With MACE-MPA-0 (machine-learned potential), we obtain for As2Ba3N8O6P4 in P-1 (uniaxially strained by -1.2% along [001]) an E(ε) − E(0) of 0.902 meV per atom and a longitudinal stress in uniaxial tension (+) or compression (−) of -1.721 GPa. With evGW0@r2SCAN, we obtain for BiO10Sb3Si2 in P1 a calculated bandgap of 4.13 eV. Calculations on AuCdRhZn3 in I4/mmm with hybrid DFT (HSE06) yield a V/N of 15.7 A^3/atom. With r2SCAN+D4, we obtain for CuO3Sr2 in Immm a DOS near EF (about ±0.2 eV) of 0.115 states/eV per atom. Calculations on AsC2SbTa4 in P-6m2 with DFT (PBEsol) yield a resistivity ρ at 300 K of 29.0 uOhm cm. With MACE-MPA-0 (machine-learned potential), we obtain for AgAsCu2O4 in I-42m (remark: doubtful: it relaxed to a cell whose proportions differ from the given one's by over 8%) a lowest zone-centre optic mode frequency (negative when imaginary) of -38.83 cm^-1. Calculations on IrMo2Ni in Pmm2 with DFT (PBEsol) yield a lowest zone-centre optic mode frequency (negative when imaginary) of 117.6 cm^-1, an electron-phonon mass enhancement parameter λ of 0.373 and an electron mean free path (EMFP) at 300 K of 6.077 nm. Calculations on tetragonal Si2Y (ε_biax = +3% in the (110) plane, all other strains zero) with hybrid DFT (HSE06) yield a DOS near EF (about ±0.2 eV) of 0.261 states/eV per atom, an E(ε) − E(0) of 21.40 meV per atom and a mean biaxial stress (tension positive) of 5.637 GPa.